Calculated properties

When interstitial H next to interstitial H (Hᵢ–Hᵢ) in wurtzite beryllium monoxide (charge 0, C3v symmetry) is calculated with HSE06 at r2SCAN's lattice, the bond length H-H (at the defect) is 0.708 Å.